DFT results

1. Cu2HgSnTe4 in I-42m: r2SCAN+rVV10 plasmonic quality −ε1/ε2 at 250 nm 0.123